Computed values

| Compound | Symmetry | System | Method | Remark | CBM depth below vacuum [eV] |
|---|---|---|---|---|---|
| TlMnAsI6 | P312 | (11-20) surface, 7.3 Å film | GAM | - | 3.78 |
| ordered Cd0.75Hg0.25O(110) surface | Pmn21, orthorhombic | 9.6 Å thick | HISS | - | 5.08 |
| GeTe2 | - | (001) film, about 12 Å thick, with S for the outermost Te | DFT (LDA) | - | 5.02 |
| Ag2 Cu2 O6 Te1(010) surface | C2/m, monoclinic | 4.4 Å thick | DFT-HSE06 | not the ground state | 4.55 |
| Ba1 O5 Rh1 Sr2(100) surface | Immm, orthorhombic | 7.6 Å thick | DFT-r2SCAN | - | 2.84 |
| ordered In0.25Ga0.25Al0.5P(100) surface | I-42m, tetragonal | 13.9 Å thick | r2SCAN+rVV10 | - | 4.15 |
| barium silicofluoride(001) surface | Fm-3m, cubic | 12.8 Å thick | HISS+SOC | - | 1.31 |
| CsAcS2 | R-3m | (11-20) surface, 6.6 Å film | DFT-HSE06 | - | 1.69 |
| O3 Pb1 Rb2(110) surface | Pnma, orthorhombic | 7.9 Å thick | DFT-HSE06 | - | 1.99 |
| Lu2 Mg1 O6 Ti1(11-20) surface | R-3, rhombohedral | 8.1 Å thick | DFT-HSE06 | - | 2.11 |
| Cl1 Sc1 Se1 | - | isolated sheet | MS-PBEl | - | 4.29 |
| Al2 Co1 O8 Te1(100) surface | Cmmm, orthorhombic | 9.2 Å thick | DFT-HSE06 | doubtful | 6.58 |